First-principles data

| crystal | system | functional | remark | O 1s core-level shift (CLS) averaged over the 3 sites with 3 In as bonded neighbours and referenced to the mean O binding energy in the defect-free film [eV] | mean core-level binding-energy shift ΔE_B of O 1s (4 sites bonded to 1 In and 1 Ga, zero at the O average of the defect-free film) [eV] | site-averaged O 1s CLS in 1 In + 1 Ga + 1 Zn coordination (3 sites, site BE minus mean O BE in the defect-free film) [eV] |
|---|---|---|---|---|---|---|
| low-density a-InGaZnO₄ (ρ = 5.53 g/cm³) | hydroxyl's O at interstitial H (charge +1) | LAK ΔSCF on r2SCAN geometries | a learned potential made the glass; without the cell's charged background, about 0.2 eV higher per unit of positive charge; some sites aren't minima in HSE06; some sites include a lasting rearrangement of the glass | 1.41 | 1.82 | 1.90 |